DFT results

Compound, Symmetry, Case, Theory, Remark, Result
monoclinic hafnia, -, "fluorine substitutional on oxygen, charge 0, spin 1/2, on the O site with 3 Hf at a mean 2.08 Å, about C1 symmetry, nucleus: Hf with 7 O at 2.07 to 2.25 Å, 3.2 Å from the atom with the most spin", HSE06 hybrid DFT, -, local spin population from Voronoi analysis 0.158 electrons; s-projected spin magnetization within the atom's PAW sphere 0.001 electrons; site-projected net spin of p character (PAW sphere) 0.002 electrons; Nd↑ − Nd↓ in the atom's PAW sphere 0.131 electrons
Al, Fm-3m, "F-N pair (F off-centre on a vacant Al site and interstitial N), 108-site supercell, 2.69 Å apart, sharing 1 host neighbour, F beside 3 Al, N beside 4 Al", RPBE on rescaled r²SCAN geometries, "not checked against measurements; takes r2SCAN's k-mesh correction, which is too large for this functional; may include binding to the vacancy beside F; the interaction reaches far, so further shells and periodic images may matter", Eb (positive if bound) 0.334 eV
gaseous Zr(OtBu), -, name: (tert-butoxo)zirconium, r²SCAN-D4//ωB97X-D3(BJ), -, electronic energy of the quartet relative to the doublet 0.08 eV
a free-standing (101) film of 8 cation layers cut from polar orthorhombic (Pca21) ZrO2, -, "polar axis c, with 1 H2O taken up on each face per 37 Å² cell", r²SCAN+rVV10, not checked against measurements; it may have no barrier to the lower form; sensitive to the arrangement of H; only metastable; the k-mesh can miss a band edge, depth of the bulk conduction band minimum below the vacuum level of the positive polar face 1.68 eV; electron affinity of the P− face measured from the bulk EC 3.70 eV